Calculated properties

When ZnFe2O4 (Fd-3m) is measured, the density is 5.33 g/cm³ (293 K). At the DFT-PBEsol level, spinel zinc ferrite (#227) (spins antiparallel between neighbouring (001) planes) shows a D$_{calc}$ of 6.041 g/cc and an average nearest-neighbor distance ⟨d$_{NN}$⟩ of 1.924 Å.

At the DFT-PBEsol level, Ba$_2$Hf$_7$Se$_{16}$ (#148) shows a D$_{calc}$ of 7.288 g/cc, an average nearest-neighbor distance ⟨d$_{NN}$⟩ of 2.694 Å, a lattice constant a of 8.217 Å, a c lattice constant of 32.59 Å and an average distance from the Se site to the atoms in its nearest-neighbour shell of 2.984 Å.

According to DFT-PBEsol, Au4VO4 (I-42m) has a D$_{calc}$ of 11.20 g/cc, an average nearest-neighbor distance ⟨d$_{NN}$⟩ of 1.957 Å, a lattice constant a of 8.151 Å, a c lattice constant of 4.028 Å and an avg. NN distance at the Au site (3 neighbors) of 2.404 Å.

At the DFT-PBE level, Sc3MnBC3 (Cm) shows a D$_{calc}$ of 4.157 g/cc, an average nearest-neighbor distance ⟨d$_{NN}$⟩ of 1.894 Å, a lattice constant a of 13.00 Å, a unit-cell parameter b of 3.440 Å, a c lattice constant of 4.493 Å and a ∠(a, c) of the conventional cell of 109.8 deg.